Calculated properties

rVV10 predicts that AsF4 (P1) (at 4.5 GPa) has a longest center-to-vertex distance in the As coordination polyhedron of 2.074 Å and a volume strain ε_V of -16.34 %. r2SCAN+rVV10+SOC predicts that monoclinic SnTeS4 (P2/m) has a calculated bandgap of 0.9 eV. DFT (LDA) gives 3C-AlN (uniaxial [111] strain of -1%) a strain energy per atom of 1.399 meV atom⁻¹ and a uniaxial tensile stress (negative in compression) of -4.428 GPa. MACE-MPA-0 (machine-learned potential) predicts that orthorhombic ScZr2N2 (Immm) has a K_0 of 141 GPa. DFT-PBEsol gives tetragonal AgIn2Sn (P4mm) a K_0 of 55 GPa. r2SCAN-L gives tetragonal Mo2IrRh (P4/mmm) (+1.6% (001) biaxial strain) a mean atomic volume of 15 A^3/atom. DFT-PBEsol predicts that monoclinic Cd3ZnSe3Te (Cm) (+1.5% strain along the [100] axis, no transverse cell relaxation) has a lowest optical phonon frequency at Γ (imaginary shown as negative) of 30.46 1/cm. DFT-PBEsol gives NbPd (P4/nmm) an enthalpy of formation of -0.3 eV atom⁻¹. DFT-PBEsol gives monoclinic LaY3Te4F4 (P2/m) a shear modulus (VRH average) of 19.89 GPa, an aggregate Young's modulus Y (VRH) of 53.64 GPa, a maximum zone-centre vibrational frequency of the computational cell of 399.0 1/cm, a VRH Poisson's ratio of 0.349, a longitudinal wave velocity of the polycrystalline aggregate of 3.906 km/s and a transverse sound velocity v_t of the polycrystalline aggregate of 1.883 km/s. HISS predicts that HfPt5Al4 (P4/mmm) has a mean atomic volume of 15 A^3/atom. PET-OMAD-S (machine-learned potential) predicts that monoclinic Y6AlGaSe4 (C2/m) (remark: without LO-TO splitting) has an ω_max(Γ) of 295 1/cm. AM05 predicts that Ge3C (R-3m) has a N(E) within ~0.2 eV of E_F of 0.079 states/eV per atom. r2SCANh gives monoclinic HgZn2S3 (C2) a calculated bandgap of 2.3 eV. DFT-HSE06 gives orthorhombic W2AlRh (Pmm2) (remark: without LO-TO splitting) an ω_max(Γ) of 342 1/cm. GAM gives orthorhombic Hf3Zr2TiSn2 (Fmmm) a N(E) within ~0.4 eV of E_F of 1.210 states/eV per atom and a mixing energy relative to Zr5TiSn2 and Hf5TiSn2 in the I4/mmm structure of -0.112 meV atom⁻¹. DFT-HSE06 predicts that MgTaN2 (R-3m) has a lowest optical phonon frequency at Γ (imaginary shown as negative) of 214.8 1/cm.